Simulation summary

We ran HSE on the (100) surface of Ni4Au3 in I4/mmm (4.1 Å thick film) (remark: doubtful: the cells may be in different spin or electronic states, so their differences needn't come from the stated change) and found that its density of states within about 0.2 eV of the Fermi level is 0.288 states/eV per atom, its spin polarisation near the Fermi level is -5.84 % and its largest spin moment on one atom is 1.130 μB.